Computed values

MoWS2Se2 (space group P-6m2, no. 187) was studied in PBE+D3(BJ) (remark: doubtful), where its average electronic part of the relative permittivity equals 13.06 and its mean long-wavelength refractive index equals 3.613.
Ni21B6Ge2 (space group Fm-3m, no. 225) was studied in DFT-PBE, where its formation energy from the elements equals -0.28 eV atom⁻¹.
GaBAsSb (space group R3m) was studied in DFT (LDA), where its average volume per atom equals 19.1 Å3/atom.
InScN2 (space group Cm) was studied in PBEsol0, where its calculated band gap E_g equals 3.40 eV.